Simulation summary

Calculations on a Sc4Zn(101) slab (I4/mmm) (d_slab = 9.6 Å) with PET-OMat-S (machine-learned potential) yield a surface energy per unit area of 1.23 J/m². With PET-OMAD-S (machine-learned potential), we obtain for a TlHClBr(010) slab (Cm) (d_slab = 12.5 Å) a surface energy per unit area of 0.07 J/m². Calculations on a Na5H4F(100) slab (C2/m) (d_slab = 9.7 Å) with WC (remark: doubtful: it includes the strain energy of another functional's geometry) yield a surface energy per unit area of 0.72 J/m². Calculations on the (010) surface of CaBi2O4 (Fdd2) (14.9 Å film) with SOGGA (remark: doubtful: it includes the strain energy of another functional's geometry) yield a surface energy per unit area of 0.53 J/m². Calculations on a Sr2CaIr(010) slab (Pnma) (d_slab = 4.8 Å) with hybrid DFT (HSE06) (remark: doubtful: it includes the strain energy of another functional's geometry) yield a surface energy per unit area of 0.46 J/m². With DFT (PBEsol), we obtain for a Ba2ThCu2Se5(010) slab (C2/m) (d_slab = 4.2 Å) a surface energy per unit area of 0.55 J/m². Calculations on the (100) surface of PtAgCu2 (I4/mmm) (8.0 Å film) with DFT (PBEsol) yield a surface energy per unit area of 1.68 J/m². With mBEEF, we obtain for a CdZn4S2Se3(11-20) slab (R3m) (d_slab = 4.0 Å) (remark: doubtful: it includes the strain energy of another functional's geometry) a surface energy per unit area of 0.27 J/m². Calculations on the (001) surface plane of LaAs2 (lanthanum diarsenide) (P2_1/c) (d_slab = 20.3 Å) with rSCAN (remark: doubtful: it includes the strain energy of another functional's geometry) yield a surface energy per unit area of 1.00 J/m². With PET-MAD-S 1.6 (machine-learned potential), we obtain for the (100) surface of Rb2CaCl2I2 (I4/mmm) (8.0 Å film) a surface energy per unit area of 0.22 J/m². Calculations on a MgVRu2(110) slab (P4/mmm) (d_slab = 6.3 Å) with PET-MAD-S 1.6 (machine-learned potential) yield a surface energy per unit area of 2.45 J/m². With r²SCAN+SOC, we obtain for a TaNb3Mo(100) slab (P-1) (d_slab = 10.3 Å) (remark: doubtful: it includes the strain energy of another functional's geometry) a surface energy per unit area of 2.66 J/m². With DFT (PBEsol), we obtain for the (110) surface of TiNbPdZn (P4mm) (7.9 Å film) a surface energy per unit area of 1.95 J/m². With MACE-MPA-0 (machine-learned potential), we obtain for the (10-10) surface of FeAl6Si2 (P-62m) (11.5 Å film) a surface energy per unit area of 0.90 J/m². Calculations on a Rh2InSn(100) slab (I4/mmm) (d_slab = 4.4 Å) with rev-vdW-DF2 (remark: doubtful: it includes the strain energy of another functional's geometry) yield a surface energy per unit area of 1.26 J/m². With vdW-DF2, we obtain for a PbCdSnTe3(100) slab (Imm2) (d_slab = 8.8 Å) (remark: doubtful: it includes the strain energy of another functional's geometry) a surface energy per unit area of 0.23 J/m². Calculations on the (010) surface of ZrTiNbN3 (C2/c) (14.0 Å film) with DFT (r2SCAN) yield a surface energy per unit area of 2.55 J/m². Calculations on a Hf5TiN5(100) slab (C2/m) (d_slab = 4.7 Å) with hybrid DFT (HSE06) (remark: doubtful: it includes the strain energy of another functional's geometry) yield a surface energy per unit area of 3.11 J/m². Calculations on a Zr2TiNb2N5(110) slab (I4mm) (d_slab = 6.6 Å) with SevenNet-0 (machine-learned potential) (remark: doubtful: the cell's symmetry or starting geometry may have kept it from a lower structure) yield a surface energy per unit area of 1.04 J/m². With PET-OMat-S (machine-learned potential), we obtain for a Ti2NiAl(100) slab (I4/mmm) (d_slab = 8.2 Å) a surface energy per unit area of 1.70 J/m². Calculations on an In3Ga2PSb4(100) slab (Imm2) (d_slab = 6.6 Å) with DFT (PBEsol) yield a surface energy per unit area of 0.49 J/m². Calculations on the (010) surface of CuZn3Ga (Cmcm) (17.2 Å film) with optPBE-vdW (remark: doubtful: it includes the strain energy of another functional's geometry) yield a surface energy per unit area of 0.91 J/m². With hybrid DFT (HSE06), we obtain for the (100) surface plane of SiS2 (silicon disulfide) (Pna2_1) (d_slab = 11.7 Å) a surface energy per unit area of 0.67 J/m². Calculations on the (311) surface plane of purple plague (AuAl2) (Fm-3m) (d_slab = 16.3 Å) with vdW-DF2 (remark: doubtful: it includes the strain energy of another functional's geometry) yield a surface energy per unit area of 0.99 J/m².